vanadium disulfide (VS2) in No. 194 was studied in r2SCAN+rVV10, where its 1L electron affinity equals 5.63 eV, its net magnetic moment of the monolayer equals 1 μB per formula unit, its monolayer thickness between outermost atomic centers equals 2.86 Å, its layer strain upon isolation from the bulk equals 0.0 %, its bulk layer spacing d equals 6.40 Å and its closest interlayer contact distance equals 3.55 Å. AgScI4 in P2/m was studied in r2SCAN+rVV10, where its 1L electron affinity equals 4.50 eV, its monolayer thickness between outermost atomic centers equals 3.48 Å, its bulk layer spacing d equals 6.80 Å and its closest interlayer contact distance equals 4.08 Å. YPTeS3 in P-1 was studied in r2SCAN+rVV10, where its 1L electron affinity equals 4.34 eV, its monolayer thickness between outermost atomic centers equals 6.06 Å, its bulk layer spacing d equals 7.41 Å and its closest interlayer contact distance equals 3.64 Å. La2NI2Cl in C2/m was studied in r2SCAN+rVV10, where its 1L electron affinity equals 4.00 eV, its monolayer thickness between outermost atomic centers equals 6.72 Å, its layer strain upon isolation from the bulk equals -0.5 %, its bulk layer spacing d equals 8.14 Å and its closest interlayer contact distance equals 3.72 Å. Within r2SCAN+rVV10, Bi2CuF12 in No. 2 is found to have a 1L electron affinity of 8.17 eV, a net magnetic moment of the monolayer of 1 μB per formula unit, a monolayer thickness between outermost atomic centers of 7.79 Å, a bulk layer spacing d of 8.26 Å and a closest interlayer contact distance of 2.77 Å. Na2ReCl6 in R-3 was studied in r2SCAN+rVV10, where its 1L electron affinity equals 4.88 eV, its monolayer thickness between outermost atomic centers equals 2.76 Å, its layer strain upon isolation from the bulk equals 0.0 %, its bulk layer spacing d equals 5.57 Å and its closest interlayer contact distance equals 3.61 Å. arsenic telluride (As2Te3) in No. 11 was studied in r2SCAN+rVV10, where its 1L electron affinity equals 4.21 eV, its monolayer thickness between outermost atomic centers equals 7.12 Å, its bulk layer spacing d equals 10.06 Å and its closest interlayer contact distance equals 3.87 Å. Within r2SCAN+rVV10, aluminum telluride (Al2Te3) in No. 14 is found to have a 1L electron affinity of 3.00 eV, a monolayer thickness between outermost atomic centers of 4.33 Å, a bulk layer spacing d of 7.16 Å and a closest interlayer contact distance of 4.10 Å.